DFT results

Al2LuYO6 [No. 164]
functional: DFT-PBE
formation energy: -3.26 eV per atom

Pt3SnS6Se2 [No. 156]
functional: PBE+D3(BJ)
formation energy: -0.44 eV per atom

C3Si5 [No. 156]
functional: DFT-PBE
formation energy: 0.51 eV per atom

W5TiN6 [No. 12]
functional: DFT-PBE
formation energy: -0.41 eV per atom

K2AuF4 [C2/m], started as C2/m
functional: SevenNet-0 (machine-learned potential)
formation energy: -1.95 eV per atom

In2BP3 [No. 156]
functional: DFT-PBEsol
formation energy: 0.11 eV per atom

GaAlPSb [Pmm2]
functional: SCAN
remark: doubtful: it includes the strain energy of another functional's geometry
formation energy: -0.31 eV per atom

CrTaN2 [No. 25]
functional: MACE-MPA-0 (machine-learned potential)
formation energy: -0.69 eV per atom

Ni2BaGeSi [No. 107]
functional: MACE-MPA-0 (machine-learned potential)
formation energy: -0.48 eV per atom

BiRu2LaO6 [No. 155]
functional: revTPSS
remark: doubtful: it includes the strain energy of another functional's geometry
formation energy: -1.52 eV per atom

Zn2GaAl3O8 [Cm]
functional: PBEsol+D3(BJ)
remark: doubtful: it includes the strain energy of another functional's geometry
formation energy: -2.42 eV per atom

MoWO6 [No. 25]
functional: DFT-PBE
remark: doubtful: it includes the strain energy of another functional's geometry
formation energy: -2.02 eV per atom

TaAlBa2O6 [No. 123]
functional: DFT-PBE
formation energy: -2.98 eV per atom

Ga2FeS4 [No. 111]
functional: DFT-PBEsol
remark: not the ground state
formation energy: -0.57 eV per atom

TiO2 [P3121]
functional: DFT-r2SCAN
remark: doubtful: it includes the strain energy of another functional's geometry
formation energy: -3.22 eV per atom
measured: TiO2 (rutile, P42/mnm): formation enthalpy = -225 kcal/mol (298 K)

HgCoMn4O8 [F-43m]
functional: PBE+U
formation energy: -1.65 eV per atom